DFT results

- PtAg2Ir3 [P4mm]: LDA volume 14.7 Å³ per atom
- Ni3Tl2S2 [R-3m], +3% biaxial strain in the (10-10) plane: GGA-PBEsol volume 17.1 Å³ per atom